Calculated properties

the monoclinic ordered ZnS0.4Se0.2Te0.4 (010) surface [No. 8] (8.1 Å film) was studied in LDA, where its calculated band gap equals 2.16 eV.
Within HSE06+D3(BJ), a 2D sheet of rhombohedral MgPt3O8 [No. 166] (1 layer) is found to have a calculated band gap of 0.00 eV.
Within r2SCAN+D3(BJ), AsNF2 [Cmc21] is found to have a calculated band gap of 3.82 eV.
Within HSE06, the tetragonal ordered K0.2Na0.8I (110) surface [No. 139] (9.8 Å film) is found to have a calculated band gap of 4.70 eV.
hexagonal SnAg [No. 194] was studied in HSE06, where its calculated band gap equals 0.00 eV.
the orthorhombic CoPSe (100) surface [No. 29] (11.0 Å film) was studied in r2SCAN+rVV10, where its calculated band gap equals 0.33 eV.
the orthorhombic Ti2Co7 (001) surface [No. 69] (11.6 Å film) was studied in PBEsol+DMFT, where its calculated band gap equals 0.00 eV.
Within PBEsol, rhombohedral CaLa2ZrO6 [No. 148] is found to have a calculated band gap of 4.21 eV.
Within HISS, the monoclinic NaLiZnO2 (100) surface [No. 12] (15.8 Å film) is found to have a calculated band gap of 4.19 eV.
Within HSEsol, the tetragonal V2Ir3Zn (101) surface [No. 123] (10.7 Å film) is found to have a calculated band gap of 0.00 eV.
A sheet of CoSe [R-3m] (4 layers) was studied in HSE06, where its calculated band gap equals 0.00 eV.
the orthorhombic TaAsTe (001) surface [No. 71] (6.4 Å film) was studied in HSE06, where its calculated band gap equals 0.00 eV.